Simulation summary

With r2SCAN, we obtain for LiBeGaAs2 (space group P-4m2) a heat of formation of -0.49 eV per atom.

With r²SCAN+rVV10, we obtain for In4Ca3O9 (space group No. 12) a heat of formation of -2.43 eV per atom.

With r²SCAN+rVV10, we obtain for Ba2SiSe2S2 (space group P21/m) a heat of formation of -1.83 eV per atom.

With r2SCAN, we obtain for Hf2BN (space group No. 194) a net magnetic moment μ of 0.00 μB/atom.

With r2SCAN, we obtain for CoYbGe2(131) (space group No. 63) (no spin) a WF of 4.18 eV.

With HSE06, we obtain for AlAgS2 (space group No. 33) a heat of formation of -0.91 eV per atom.

Calculations on the (110) surface of FeBi2 (space group I4/mcm) with r2SCAN yield a γ_surf of 0.06 J/m2.

With r2SCAN, we obtain for HfP2 (space group No. 62) a net magnetic moment μ of 0.00 μB/atom.